Ag segregated at the Σ5 (210)[001] symmetric tilt grain boundary in fcc Cu, 1 solute atom per 0.86 nm²; PBEsol (remark: the same calculation in r2SCAN missed its lab check); impurity segregation energy from substitutional solution in bulk copper, energetically most favourable site (negative if bound): -0.57 eV